We ran HISS on the Si₂N dangling-bond center near the Si(001)–Si$_2$N$_2$O interface after F addition (4.6 Å from interface 1 on the amorphous Si$_2$N$_2$O side) (remark: one site in one model; the site was built around H, so may be tight; a lower structure may be missing; not checked against measurements) and found that its energy required to remove the F atom to a free neutral atom at fixed defect charge 0 is 2.53 eV, its E$_b$ vs. free F atom (E$_F$ = E$_V$ of Si, positive if bound) is 2.47 eV, its binding energy E$_b$ with respect to a free F atom (E$_F$ at Si mid-gap, E$_b$ > 0 if bound) is 1.77 eV and its fluorine binding energy referenced to the free atom for a Fermi level at the silicon conduction band edge (positive when bound) is 1.07 eV.

When the gas-phase ligand exchange MoO2(acac)2 + Al(CH3)3 → MoO2(acac)(CH3) + Al(acac)(CH3)2 (acac: acetylacetonate) is calculated with PBE0-D3(BJ)//ωB97X-D3(BJ) (remark: not checked against measurements), the enthalpy of reaction at 298 K is -132.7 kJ/mol.

When the product complex of the gas-phase protolysis Pt(MeCp)(CH3)3 + CH3CH2OH → Pt(CH3CH2O)(CH3)3 + MeCpH (singlet; MeCpH: 1-methylcyclopentadiene) is calculated with ωB97X-D3(BJ), the r(Pt–C) of the scissile bond is 2.45 Å, the Pt–C Mayer BO (bond cleaved in the reaction) is 0.50, the r(H–O) of the scissile bond is 4.55 Å, the H–O Mayer BO (bond cleaved in the reaction) is 0.00, the r_Pt–O (bond formed during the reaction) is 2.01 Å and the Pt-O Mayer bond order (bond formed by the reaction) is 0.63.

We ran DFT-r2SCAN on the substitutional-interstitial Mg-N pair (Mg on the Mo site) in Mo (Im-3m, no. 229) (2.25 Å pair in a 108-site cell, 4 host atoms common to both first shells, N–Mo coordination number 5) (remark: not checked against measurements; the interaction reaches far, so further shells and periodic images may matter) and found that its binding energy E$_b$ (positive values indicate an attractive interaction) is 0.464 eV.

When the elementary step WO(CH$_3$)Cl$_3$* + H* → WOCl$_3$* + CH$_4$* on W(110) is calculated with optB88-vdW//rev-vdW-DF2 (remark: the same calculation in rev-vdW-DF2 missed its lab check; the barrier may be far too high, as the path may not begin at the reactant's lowest pose), the ΔE‡ from the separately adsorbed reactants is 1.18 eV.

When a Fe-for-Y substitution (Fe$_\text{Y}$) in cubic Y$_2$O$_3$ (6-fold O-coordinated Y site, mean distance 2.28 Å, total magnetic moment 4 μB for q = -1 and 3 μB for q = -2, metastable configuration for q = -1) is calculated with DFT-r2SCAN (remark: the host also self-traps holes; such values missed their lab check), the spectral width of the emission at T = 0 K (h⁺ capture, initial q = -2) is 0.52 eV.

When Co on Si's site in 3C-SiC (F-43m) (net spin 1 μB at charge 0 and 2 μB at charge -1, in a metastable form at charge -1) is calculated with DD-r²SCAN (remark: from an extrapolated curve; such barriers missed their lab check, and real ones can be far lower), the E$_b$,n (classical, CC diagram, q = 0 before capture) is 0.36 eV and the ΔE$_b$ for hole capture, q = -1 (classical, from potential energy curves along the configuration coordinate) is 1.48 eV.

When an O atom (bonded to 4 Hf at 2.02 to 2.56 Å; 3.6 Å from the defect's centre; 3.3 Å into the amorphous HfO2 from the electrode's outer plane) at an O vacancy (3.8 Å into the amorphous HfO2 from the electrode's outer plane) in a stack of Ti$_3$AlC(001)/amorphous HfO$_2$/Ti$_3$AlC(001) is calculated with r²SCAN ΔSCF (remark: atoms' shifts narrowly missed their lab check; one small model of the interface; the stack's own moments are left out), the O 1s core-level shift relative to the same atom in the defect-free structure is -0.10 eV.

We ran DFT-r2SCAN on the Si–Mg complex (Si$_\text{Al}$–Mg$_\text{Al}$) in θ-Al$_2$O$_3$ (C2/m, no. 12) (charge-state-specific ground-state geometry) (remark: not checked against measurements) and found that its relaxation volume in charge state 0 is 2.9 Å³, its rate of change of formation energy with (001) in-plane biaxial tensile strain at charge 0 is -86 meV/% and its formation energy change per unit tensile strain under [100] uniaxial stress, defect charge 0 is -29 meV/%.

When the gas-phase dissociative ionization e⁻ + Cr(CO)4(SMe2) → Cr(CO)4 + Me2S⁺ + 2 e⁻ is calculated with PBE0-D3(BJ)//ωB97X-D3(BJ) (remark: not checked against measurements), the minimum energy thermochemically required for the reaction at 0 K is 10.01 eV.

When the Hf–Ge complex (Hf$_\text{Si}$–Ge$_\text{Si}$) in beta-Si$_3$N$_4$ (spin magnetic moments of 1 and 0 μB in charge states -1 and -2, respectively, metastable in charge state -1) is calculated with DFT-r2SCAN (remark: it has rearranged away from the named sites; one charge is never the lowest (negative U); this method missed its lab check), the double acceptor level (−/2−) above E$_v$ is 2.30 eV and the double acceptor level (−/2−) below E$_c$ is 2.69 eV.

When an O atom (bonded to 3 Ga; 3.19 Å from the defect) at an O vacancy (charge +2; the missing O was bonded to 1 In and 2 Ga; nearest metals Ga at 2.1 Å, Ga at 2.4 Å, In at 2.5 Å, Ga at 3.6 Å and Ga at 3.6 Å) in In-Ga-O in the amorphous phase (In:Ga at. ratio 1:5) is calculated with DFT-r2SCAN (remark: such values missed their lab check; a learned potential made the glass; includes a lasting rearrangement of the glass; the sign means little, as η is near 1), the C_Q (e²qQ/h) of ¹⁷O is 5.11 MHz and the electric-field-gradient (EFG) asymmetry η is 0.92.